{"formula": "the reaction Ru(EtCp)2* → Ru(EtCp)* + (EtCp)* on Ru(0001) precovered with 10.1 H per nm²", "case": "1.59 nm² cell", "xc": "harmonic transition-state theory on optB88-vdW//rev-vdW-DF2", "remark": "the same calculation in rev-vdW-DF2 missed its lab check on clean surfaces' barriers; the search may have missed a lower arrangement of the layer; any barrier to entering the layer is left out; DFT didn't follow the whole path; may be too fast, as any rise to the separated fragments isn't counted", "log10 of the probability of reaction per impinging gas molecule at 300 °C, provided the layer does not block it": -6.1}
{"formula": "AuAl", "sg": "P21/m", "case": "axes b < a < c", "xc": "r2SCAN + Boltzmann transport with electron-phonon scattering", "remark": "this method missed its lab check", "phonon-limited electrical resistivity at 295 K from the direction-averaged conductivity [μΩ cm]": 12.1, "phonon-limited electron mean free path at 295 K, calculated as ρλ divided by the phonon-limited resistivity [nm]": 11.0}
{"formula": "aqueous B(OH)2-OB(OH)2 + HF + H3O⁺ reaction (B–O cleavage, B2O3 cluster model)", "case": "3 further explicit waters, etchant at 1 mol/L, its parts already together, associative path", "xc": "ωB97M-V/SMD//B3LYP-D4", "remark": "this method missed its lab check; in ωB97M-V/SMD it lies below a neighboring minimum, so is no barrier from that side", "free energy of the second transition state (2 hydrogen transfers) with respect to the isolated reactants at 25 °C [kJ/mol]": 19.5}
{"formula": "h-BN", "sg": "No. 194", "case": "Mg incorporated on the B sublattice (MgB), in the growth that favours it most, with chemical potentials relative to the elements of -0.91 eV for Mg and -1.77 eV for B", "xc": "r2SCAN+rVV10 with HSE06 band edges", "remark": "not converged with the cell's size; not checked against measurements", "ΔE_f(q = +1) with the Fermi energy at the VBM [eV]": 3.51, "ΔE_f(q = 0) with the Fermi energy at the VBM [eV]": 4.75, "ΔE_f(q = -1) with the Fermi energy at the VBM [eV]": 6.99, "ΔE_f(q = -2) with the Fermi energy at the VBM [eV]": 12.99, "formation energy (E_F = E_g/2) [eV]": 4.23}
{"formula": "MoCl5 on a-Si3N4 with 4.3 NH2 and 4.3 NH per nm²", "case": "coverage 0.86 per nm², intact", "xc": "HSE06-D3//r2SCAN+rVV10", "remark": "not checked against measurements; one small patch, and a learned potential made the glass; the surface is metastable, as it has a lower form", "ΔE_ads (negative means binding) [eV]": -1.81}
{"formula": "Mo", "sg": "No. 229", "case": "large monolayer island on the (110) surface, unreconstructed, Wulff shape at 0 K from the step along [1-11], the step along [001] and the step along [1-10]", "xc": "LDA on rescaled PBEsol geometries", "remark": "the same calculation in r2SCAN+rVV10 missed its lab check", "island shape anisotropy (largest width over smallest width)": 1.34, "island perimeter fraction of [1-11]-oriented steps [%]": 75, "island perimeter fraction of [001]-oriented steps [%]": 16, "island perimeter fraction of [1-10]-oriented steps [%]": 9}
{"formula": "the reaction CHOH* → HCO* + H* on Rh(211)", "xc": "rev-vdW-DF2", "remark": "not checked against measurements", "ΔE_r (each adsorbed species calculated separately) [eV]": -0.31}
{"formula": "a-Ga-Zn-O (cation ratio Ga:Zn = 2:1)", "case": "Ga atom (neighbours O at 1.81, 1.81, 1.92 and 1.93 Å; nearest metal Zn at 2.85 Å; 3.94 Å from the defect) at an O vacancy (charge +1; the missing O was bonded to 2 Ga and 1 Zn; nearest metals Zn at 1.6 Å, Ga at 1.7 Å, Ga at 2.7 Å, Ga at 3.2 Å and Ga at 3.5 Å)", "xc": "LAK on r2SCAN geometries", "remark": "a learned potential made the glass; this form is never the stable one in HSE06", "integrated s spin density within the atom's PAW sphere [electrons]": -0.001, "p-orbital spin population in the atom's PAW sphere [electrons]": -0.001, "atomic d spin population ρ_d within the PAW radius [electrons]": 0.001}